{"formula": "Ag3 Cs2 K1 Sb2", "sg": "R-3m, No. 166", "xc": "r2SCAN meta-GGA", "atomic volume [Å³/atom]": 36.6}
{"formula": "Ir5 Pt1 Sc2", "sg": "P4/mmm, No. 123", "xc": "r2SCAN meta-GGA", "E_form [eV atom⁻¹]": -0.73}
{"formula": "CrMnAs2", "sg": "Pmc21", "xc": "DFT (PBE)", "density [g/cm³]": 7.18, "formation energy with respect to competing phases [meV atom⁻¹]": 19, "E_coh [eV atom⁻¹]": 3.70, "DOS at the Fermi level [per eV per atom]": 0.67}
{"formula": "As1 Ir1 Mn1", "sg": "Pnma, No. 62", "case": "double counting: fixed, kelvin: 600", "xc": "PBEsol+DMFT at 600 K with a fixed double counting", "spectral weight on magnetic ions normalised to the total at the poorer edge of the DMFT energy gap, assigned 0 if there is no gap or a broad band sets it [%]": 0.0}
{"formula": "Ga2 Li2 Rh3 Ru1", "sg": "Pn-3m, No. 224", "xc": "r2SCAN meta-GGA", "maximum atomic magnetic moment μ_max [Bohr magnetons]": 0.81, "μ_0M [T]": 0.15, "unsigned degree of spin polarisation at E_F [%]": 43, "energetic preference for ferromagnetism over the lowest-lying alternative ordering [meV per magnetic atom]": 19}
{"formula": "K2FeGeTe4", "sg": "C2", "xc": "r2SCAN meta-GGA", "magnetic moment per atom [μB/atom]": 0.50}
{"formula": "F3 O1 Ta1", "sg": "R3m, No. 160", "xc": "HSE06 hybrid DFT", "calculated E_g^dir [eV]": 6.73}
{"formula": "N3 Re4 V1", "sg": "P-6m2, No. 187", "xc": "r2SCAN meta-GGA", "shear modulus [GPa]": 234, "modulus of elasticity [GPa]": 589}
{"formula": "EuNbO4", "sg": "C2/c", "xc": "r2SCAN meta-GGA", "density [g/cm³]": 6.69, "formation energy with respect to competing phases [meV atom⁻¹]": -91, "E_coh [eV atom⁻¹]": 6.49}
{"formula": "H6 Li1 Mn1 Ti1", "sg": "F-43m, No. 216", "xc": "DFT (PBEsol)", "E_form [eV atom⁻¹]": -0.39}
{"formula": "B6 Os2 Th1 U1", "sg": "P-6m2, No. 187", "xc": "DFT (PBE)", "density [g/cm³]": 12.85, "formation energy with respect to competing phases [meV atom⁻¹]": 50, "E_coh [eV atom⁻¹]": 7.17, "DOS at the Fermi level [per eV per atom]": 0.30}
{"formula": "Pd5 Pt2 Rh1", "sg": "I4/mmm, No. 139", "xc": "DFT (PBE)", "density [g/cm³]": 14.01, "formation energy with respect to competing phases [meV atom⁻¹]": 24, "E_coh [eV atom⁻¹]": 4.42, "DOS at the Fermi level [per eV per atom]": 2.02}
{"formula": "B4 Cr1 Ti1", "sg": "Pbam, No. 55", "xc": "r2SCAN meta-GGA", "density [g/cm³]": 4.71, "formation energy with respect to competing phases [meV atom⁻¹]": 141, "E_coh [eV atom⁻¹]": 6.08, "DOS at the Fermi level [per eV per atom]": 0.40}
{"formula": "K1 Na2 Sb1", "sg": "Fm-3m, No. 225", "xc": "r2SCAN+rVV10", "density [g/cm³]": 3.05, "formation energy with respect to competing phases [meV atom⁻¹]": -18, "E_coh [eV atom⁻¹]": 2.08}
{"formula": "Cs2GaAlH4", "sg": "Pmma", "xc": "r2SCAN meta-GGA", "calculated E_gap [eV]": 0.96}
{"formula": "K3LaSb2", "sg": "I-42d", "xc": "r2SCAN meta-GGA", "atomic volume [Å³/atom]": 43.2}